Formula & Case & Functional & Remark & Log10 of the prefactor of the reaction from the adsorbed state in s⁻¹ (250 °C) & Log10 of the rate constant of the reaction from the adsorbed state in s⁻¹ (250 °C) \\
\hline
OH-terminated amorphous SiO2 (4.1 OH nm⁻²) & reaction [C2H3O2]* + AlMe2(OiPr) → Me* + [C2H3O2]AlMe(OiPr) (AlMe2(OiPr) = isopropoxodimethylaluminium) at a full inhibitor layer of acetic acid (bound by AcOH + OH* → C2H3O2* + H2O; 3.4 per nm²), A = 1.45 nm², P = 10 Pa & transition-state theory on r2SCAN+rVV10 & not checked against measurements; an unconfirmed saddle; one patch of a glass that a learned potential made; the slab has a lower form; with estimated vibrations & 13.1 & -2.4 \\